formula & theory & remark & energy relative to the free gas (chemisorbed) [eV] \\
\hline
one molecule of CO on freestanding holey graphene with one carbon hexagon removed and the 6 C atoms bordering the hole exchanged for N & rev-vdW-DF2 on r2SCAN+rVV10 geometries & r2SCAN+rVV10 missed its lab check on the few such cases measured; one such state, which may not be the lowest & 0.13 \\